Calculated properties

crystal, system, functional, remark, average interatomic distance in the bonds that stretch [angstrom]
OH-terminated α-cristobalite SiO2(101) with 4.9 single Si-OH groups per nm², "band of the Hf-O stretch of O bonded to Hf and Mg (one mode per cell) at the reacting site after the step Mg-O-H* + Hf(NMe2)4 → Mg-O-Hf(NMe2)3* + HNMe2 (earlier: MgCp2 binds at O-H and loses Cp as CpH, then H2O replaces the grafted group's Cp with OH, releasing CpH), supercell cross-section 1.6 nm²", DFT-PBEsol, the product may have lower forms, 1.900
"β-Si3N4(0001) (NH2: 6.0 nm⁻², NH: 6.0 nm⁻²)", "band of the Si-N stretch of NH2 bonded to Hf and Si (the higher in wavenumber of 2 such; one mode per cell) at the reacting site before the step N-HfCl2(NH2)* + NH3 → N-HfCl(NH2)2* + HCl (earlier: HfCl4 binds at N-H and loses Cl as HCl, then NH3 replaces the grafted group's Cl with NH2, releasing HCl), supercell cross-section 1.5 nm²", DFT-PBEsol, -, 1.742